First-principles data

At the Tersoff (force field) level, Si5Ge7 (#8) shows a V/N of 21.5 Å³ per atom. According to MACE-MPA-0 (machine-learned potential), PbMnPAs (#156) has a V/N of 20.3 Å³ per atom. According to GFN1-xTB (tight binding), ordered WS1.5Se0.5 (#187) has a V/N of 17.4 Å³ per atom. At the r²SCAN level, Ti2PtPdSi4 (#6) (+1% uniaxial strain along [010]) shows a V/N of 14.8 Å³ per atom. According to MACE-MPA-0+D3(BJ) (machine-learned potential), LuScTa2Se8 (Cm) (+1.5% biaxial strain in the (010) plane) has a V/N of 25.8 Å³ per atom. According to PBE, Cs3KRb2Cl3Br3 (Cmm2) (+3.6% biaxial strain in the (010) plane) has a V/N of 38.0 Å³ per atom. At the PBE level, AlB2 (aluminum diboride) (#191) (-1.5% biaxial strain in the (0001) plane) shows a V/N of 8.3 Å³ per atom. At the SevenNet-0 (machine-learned potential) level, CaCuSi (#189) shows a V/N of 18.7 Å³ per atom.